Computed values

RPBE run on Si•(O₂Si) dangling bond near the Si(110)/SiO2 boundary, 1.4 Å into the amorphous SiO2 from interface 1, total charge 0, reaction: Si-H + NH3 → Si-NH2 + H2 (remark: one path at one site in one model; an end point may not be fully relaxed; the path dips below its start; not checked against measurements) finished: reaction energy (final less initial state) = -1.28 eV
r2SCAN+rVV10 run on Ga dangling bond back-bonded to three N atoms near the interface of SiO2 on the polar faces of Al0.25Ga0.75N, 0.6 Å into the Al0.25Ga0.75N from interface 1, the metal face, (0001), of Al0.25Ga0.75N against SiO2, total charge 0, reaction: among the atoms of Ga• + H2S, a step that breaks Ga-O and S-H and forms Al-S, Ga-O and O-H (remark: one path at one site in one model; not checked against measurements) finished: reaction energy (final less initial state) = -0.16 eV